the reaction MoF2* → MoF* + F* on Si-terminated Mo3Si(110) | harmonic transition-state theory on r2SCAN+rVV10//rev-vdW-DF2 (remark: the same calculation in rev-vdW-DF2 missed its lab check on barriers) | log10 of the forward rate constant in s⁻¹ (200 °C): 11.5 | log10 of the forward rate constant in s⁻¹ (300 °C): 11.6 | log10 of the forward rate constant in s⁻¹ (400 °C): 11.7 | log10 of the backward rate constant in s⁻¹ (300 °C, per site at unit coverages): 7.1
decomposition of surface-bound CH₃CH to surface-bound CH₃C and hydrogen adatom on Ru(101̄5) | harmonic transition-state theory on optB88-vdW//rev-vdW-DF2 (remark: the same calculation in rev-vdW-DF2 missed its lab check on barriers) | log10 of the forward rate constant in s⁻¹ (200 °C): 10.1 | log10 of the forward rate constant in s⁻¹ (300 °C): 10.5 | log10 of the forward rate constant in s⁻¹ (400 °C): 10.9 | log10 of the backward rate constant in s⁻¹ (300 °C, per site at unit coverages): 5.6
the reaction CH3CH2C* → CH3CHC* + H* on Si-terminated hexagonal MoSi2(10-11) | harmonic transition-state theory on rev-vdW-DF2 (remark: this method missed its lab check on barriers) | log10 of the forward rate constant in s⁻¹ (200 °C): 10.2 | log10 of the forward rate constant in s⁻¹ (300 °C): 10.6 | log10 of the forward rate constant in s⁻¹ (400 °C): 10.9 | log10 of the backward rate constant in s⁻¹ (300 °C, per site at unit coverages): 8.5
dissociation of adsorbed CH₃CHCH₂ into adsorbed CH₃CHCH and H on the N/Ti-terminated TiN(100) surface | harmonic transition-state theory on r2SCAN+rVV10//rev-vdW-DF2 (remark: the same calculation in rev-vdW-DF2 missed its lab check on barriers) | log10 of the forward rate constant in s⁻¹ (200 °C): -1.7 | log10 of the forward rate constant in s⁻¹ (300 °C): 0.9 | log10 of the forward rate constant in s⁻¹ (400 °C): 2.6 | log10 of the backward rate constant in s⁻¹ (300 °C, per site at unit coverages): 7.2 | log10 of the reaction probability per collision from the gas (300 °C): -10.2
reaction Ti(N(CH3)2)2* → Ti(N(CH3)2)* + N(CH3)2* on Si-terminated TiSi(210) (axes b < c < a) | harmonic transition-state theory on r2SCAN+rVV10//rev-vdW-DF2 (remark: the same calculation in rev-vdW-DF2 missed its lab check on barriers; the saddle has no imaginary mode on a rigid slab) | log10 of the forward rate constant in s⁻¹ (200 °C): 1.9 | log10 of the forward rate constant in s⁻¹ (300 °C): 4.0 | log10 of the forward rate constant in s⁻¹ (400 °C): 5.5 | log10 of the backward rate constant in s⁻¹ (300 °C, per site at unit coverages): 12.4
reaction Al(acac)(CH3)* → Al(acac)* + CH3* on Al/Sc-terminated Al3Sc(111), acac: acetylacetonate | harmonic transition-state theory on r2SCAN+rVV10//rev-vdW-DF2 (remark: the same calculation in rev-vdW-DF2 missed its lab check on barriers) | log10 of the forward rate constant in s⁻¹ (200 °C): 1.5 | log10 of the forward rate constant in s⁻¹ (300 °C): 3.6 | log10 of the forward rate constant in s⁻¹ (400 °C): 5.1 | log10 of the backward rate constant in s⁻¹ (300 °C, per site at unit coverages): 7.3
CH₃C(C)CH₃* -> CH₃C(C)CH₂* + H* on γ-TiAl(110) with Al termination | harmonic transition-state theory on r2SCAN+rVV10//rev-vdW-DF2 (remark: the same calculation in rev-vdW-DF2 missed its lab check on barriers; the slab's lower magnetic state isn't used) | log10 of the forward rate constant in s⁻¹ (200 °C): 1.4 | log10 of the forward rate constant in s⁻¹ (300 °C): 3.4 | log10 of the forward rate constant in s⁻¹ (400 °C): 4.9 | log10 of the backward rate constant in s⁻¹ (300 °C, per site at unit coverages): 1.2
SiHF₃* -> SiF₃* + H* on PtSi(011) with Si termination, in the b < a < c setting | harmonic transition-state theory on RPBE//rev-vdW-DF2 (remark: the reactant is unbound in this method, so this means little) | log10 of the forward rate constant in s⁻¹ (200 °C): 7.8 | log10 of the forward rate constant in s⁻¹ (300 °C): 8.5 | log10 of the forward rate constant in s⁻¹ (400 °C): 8.9
CH₂NH* dissociation into CH₂* and NH* on Mo(321) | harmonic transition-state theory on RPBE//rev-vdW-DF2 | log10 of the forward rate constant in s⁻¹ (200 °C): 5.0 | log10 of the forward rate constant in s⁻¹ (300 °C): 6.4 | log10 of the forward rate constant in s⁻¹ (400 °C): 7.5 | log10 of the backward rate constant in s⁻¹ (300 °C, per site at unit coverages): -1.7 | log10 of the reaction probability per collision from the gas (300 °C): 0.0
decomposition of surface-bound CH₃CNHC to surface-bound CH₃CNC and hydrogen adatom on Rh(111) | harmonic transition-state theory on rev-vdW-DF2 (remark: this method missed its lab check on barriers) | log10 of the forward rate constant in s⁻¹ (200 °C): 0.6 | log10 of the forward rate constant in s⁻¹ (300 °C): 2.7 | log10 of the forward rate constant in s⁻¹ (400 °C): 4.2 | log10 of the backward rate constant in s⁻¹ (300 °C, per site at unit coverages): 1.7
the reaction cyclo[CH(SiI2)CHCHCHCH]* → cyclo[CH(SiI)CHCHCHCH]* + I* on Si-terminated IrSi(011) (axes b < a < c) | harmonic transition-state theory on RPBE//rev-vdW-DF2 | log10 of the forward rate constant in s⁻¹ (200 °C): 11.8 | log10 of the forward rate constant in s⁻¹ (300 °C): 11.9 | log10 of the forward rate constant in s⁻¹ (400 °C): 12.0 | log10 of the backward rate constant in s⁻¹ (300 °C, per site at unit coverages): 9.3
reaction CHNH* → CNH* + H* on Si-terminated ZrSi2(021) (axes c < a < b) | harmonic transition-state theory on optB88-vdW//rev-vdW-DF2 (remark: the same calculation in rev-vdW-DF2 missed its lab check on barriers) | log10 of the forward rate constant in s⁻¹ (200 °C): 2.8 | log10 of the forward rate constant in s⁻¹ (300 °C): 4.5 | log10 of the forward rate constant in s⁻¹ (400 °C): 5.8 | log10 of the backward rate constant in s⁻¹ (300 °C, per site at unit coverages): 6.5
the reaction TaCl5* + Si* → TaCl4* + SiCl* on Si-terminated TaSi2(10-12) | harmonic transition-state theory on optB88-vdW//rev-vdW-DF2 (remark: the same calculation in rev-vdW-DF2 missed its lab check on barriers; the barrier may be far too high, as the path may not begin at the reactant's lowest pose) | log10 of the forward rate constant in s⁻¹ (200 °C, per site at unit coverages): 3.0 | log10 of the forward rate constant in s⁻¹ (300 °C, per site at unit coverages): 4.8 | log10 of the forward rate constant in s⁻¹ (400 °C, per site at unit coverages): 6.1 | log10 of the backward rate constant in s⁻¹ (300 °C, per site at unit coverages): 1.8
reaction cyclo[CH(SiH)CHCHCHCH]* → cyclo[CH(Si)CHCHCHCH]* + H* on Ni/Si-terminated NiSi(010) (axes b < a < c) | harmonic transition-state theory on rev-vdW-DF2 (remark: this method missed its lab check on barriers) | log10 of the forward rate constant in s⁻¹ (200 °C): 7.4 | log10 of the forward rate constant in s⁻¹ (300 °C): 8.5 | log10 of the forward rate constant in s⁻¹ (400 °C): 9.2
Al(Me-amd)(CH₃)(ads) → Al(CH₃)(ads) + Me-amd(ads) on NiAl(110) (Al/Ni-terminated), Me-amd: N,N'-dimethylacetamidinate | harmonic transition-state theory on optB88-vdW//rev-vdW-DF2 (remark: the same calculation in rev-vdW-DF2 missed its lab check on barriers; DFT didn't follow the whole path) | log10 of the forward rate constant in s⁻¹ (200 °C): 4.9 | log10 of the forward rate constant in s⁻¹ (300 °C): 6.0 | log10 of the forward rate constant in s⁻¹ (400 °C): 6.8 | log10 of the backward rate constant in s⁻¹ (300 °C, per site at unit coverages): 9.4
decomposition of surface-bound CH₃CH₂CH₂ to surface-bound CH₃CHCH₂ and hydrogen adatom on W(110) | harmonic transition-state theory on rev-vdW-DF2 (remark: this method missed its lab check on barriers) | log10 of the forward rate constant in s⁻¹ (200 °C): 11.6 | log10 of the forward rate constant in s⁻¹ (300 °C): 11.9 | log10 of the forward rate constant in s⁻¹ (400 °C): 12.1 | log10 of the backward rate constant in s⁻¹ (300 °C, per site at unit coverages): 5.6
SiO* → O* + Si* on Ir(211) | harmonic transition-state theory on RPBE//rev-vdW-DF2 (remark: the saddle has no imaginary mode on a rigid slab) | log10 of the forward rate constant in s⁻¹ (200 °C): -1.1 | log10 of the forward rate constant in s⁻¹ (300 °C): 1.4 | log10 of the forward rate constant in s⁻¹ (400 °C): 3.1 | log10 of the backward rate constant in s⁻¹ (300 °C, per site at unit coverages): 1.1 | log10 of the reaction probability per collision from the gas (300 °C): 0.0
decomposition of surface-bound BH₂Cl to surface-bound BH₂ and chlorine adatom on Cu(111) | harmonic transition-state theory on r2SCAN+rVV10//rev-vdW-DF2 (remark: the same calculation in rev-vdW-DF2 missed its lab check on barriers) | log10 of the forward rate constant in s⁻¹ (200 °C): 10.2 | log10 of the forward rate constant in s⁻¹ (300 °C): 10.7 | log10 of the forward rate constant in s⁻¹ (400 °C): 11.0 | log10 of the backward rate constant in s⁻¹ (300 °C, per site at unit coverages): 9.7 | log10 of the reaction probability per collision from the gas (300 °C): 0.0
formation of Mo(NH₂)* and I* from Mo(NH₂)I* on the Mo/N-terminated β-Mo₂N(001) slab | harmonic transition-state theory on optB88-vdW//rev-vdW-DF2 (remark: the same calculation in rev-vdW-DF2 missed its lab check on barriers; the program warned about an electronic state) | log10 of the forward rate constant in s⁻¹ (200 °C): 9.2 | log10 of the forward rate constant in s⁻¹ (300 °C): 9.8 | log10 of the forward rate constant in s⁻¹ (400 °C): 10.2
SiHI₃(ads) → SiI₃(ads) + H(ads) on Si-terminated tetragonal WSi₂(112) | harmonic transition-state theory on r2SCAN+rVV10//rev-vdW-DF2 (remark: the same calculation in rev-vdW-DF2 missed its lab check on barriers; a pose with a barely broken bond is lower; further bonds break past the saddle) | log10 of the forward rate constant in s⁻¹ (200 °C): 11.5 | log10 of the forward rate constant in s⁻¹ (300 °C): 11.8 | log10 of the forward rate constant in s⁻¹ (400 °C): 12.0
dissociation of adsorbed CHNH into adsorbed CNH and H on the Co/Si-terminated CoSi(100) surface | harmonic transition-state theory on rev-vdW-DF2 (remark: this method missed its lab check on barriers) | log10 of the forward rate constant in s⁻¹ (200 °C): 6.1 | log10 of the forward rate constant in s⁻¹ (300 °C): 7.6 | log10 of the forward rate constant in s⁻¹ (400 °C): 8.7 | log10 of the backward rate constant in s⁻¹ (300 °C, per site at unit coverages): 6.8
SiClOCH(CH₂N(CH₃)₂)(CH₃)* + Cl* formation from SiCl₂OCH(CH₂N(CH₃)₂)(CH₃)* on (100)-oriented, nickel-terminated δ-Ni₂Si (axes chosen so that b < a < c) | harmonic transition-state theory on rev-vdW-DF2 (remark: this method missed its lab check on barriers) | log10 of the forward rate constant in s⁻¹ (200 °C): 10.2 | log10 of the forward rate constant in s⁻¹ (300 °C): 10.6 | log10 of the forward rate constant in s⁻¹ (400 °C): 10.9 | log10 of the backward rate constant in s⁻¹ (300 °C, per site at unit coverages): 8.9
conversion of adsorbed Al(CH₃)₂ClF and adsorbed RhF₅ into adsorbed Rh(CH₃)F₅ and adsorbed Al(CH₃)ClF on Al/Rh-terminated RhAl(110) | harmonic transition-state theory on r2SCAN+rVV10//rev-vdW-DF2 (remark: the same calculation in rev-vdW-DF2 missed its lab check on barriers; only an estimate, as no saddle converged; further bonds break past the saddle) | log10 of the forward rate constant in s⁻¹ (200 °C, per site at unit coverages): 1.1 | log10 of the forward rate constant in s⁻¹ (300 °C, per site at unit coverages): 3.1 | log10 of the forward rate constant in s⁻¹ (400 °C, per site at unit coverages): 4.5 | log10 of the backward rate constant in s⁻¹ (300 °C, per site at unit coverages): 13.1
the reaction Ta(NH)Br2* + H* → Ta(NH)Br* + HBr* on N-terminated ε-TaN(10-11) | harmonic transition-state theory on optB88-vdW//rev-vdW-DF2 (remark: the same calculation in rev-vdW-DF2 missed its lab check on barriers; a much lower path may exist; only an estimate, as no saddle converged) | log10 of the forward rate constant in s⁻¹ (200 °C, per site at unit coverages): -25.7 | log10 of the forward rate constant in s⁻¹ (300 °C, per site at unit coverages): -18.6 | log10 of the forward rate constant in s⁻¹ (400 °C, per site at unit coverages): -13.6 | log10 of the backward rate constant in s⁻¹ (300 °C, per site at unit coverages): 3.4